Simulation summary

r2SCAN+rVV10 gives a free-standing (100) slab of tetragonal (P42/nmc) HfO2 with 8 cation layers (1 adsorbed HF per face per 37 Å² surface unit cell, indices based on a 3.6 × 3.6 × 5.2 Å unit cell) (remark: not checked against measurements; it may have no barrier to the lower form; only metastable) a tensile surface stress along the 5.16 Å in-plane lattice vector (compression negative) of -1.60 N/m, a surface stress component perpendicular to the 5.16 Å axis (positive in tension) of 2.60 N/m and an absolute shear surface stress along the 5.16 Å lattice vector of 0.01 N/m.